Calculated properties

formula	case	theory	remark	result
pristine Ru(0001)	ordered monolayer of the thiol C7H8S (R-SH → RS* + ½ H2, R = benzyl), 3.17 molecules per nm², 1 per cell	rev-vdW-DF2	-	mean number of surface anchoring bonds 3 per molecule; bond length ⟨r(S_mol–Ru_surf)⟩ 2.32 Å
bare (111)-oriented Cu2O surface	ordered monolayer of the amine C6H7N (R-NH2 → RNH2*, R = phenyl), 3.23 molecules per nm², 1 per cell	rev-vdW-DF2	a non-stoichiometric surface may be more stable; includes a rearrangement of the surface	mean number of surface anchoring bonds 1 per molecule; N(molecule)–Cu(surface) bond length 1.96 Å
bare α-Al2O3(0001)	ordered monolayer of the phosphonic acid C2H7O3P (R-PO(OH)2 → RPO3H* + H*, R = ethyl, H* on a surface anion), 3.41 molecules per nm², 2 per cell	rev-vdW-DF2	protons moved, so the layer isn't quite the equation's product; includes a rearrangement of the surface	mean number of surface anchoring bonds 2 per molecule; bond length ⟨r(O_mol–Al_surf)⟩ 1.81 Å
bare TiN(100)	ordered monolayer of the thiol C12H10S (R-SH → RS* + ½ H2, R = biphenyl-4-yl), 3.74 molecules per nm², 1 per cell	rev-vdW-DF2	-	mean number of surface anchoring bonds 2 per molecule; bond length ⟨r(S_mol–Ti_surf)⟩ 2.64 Å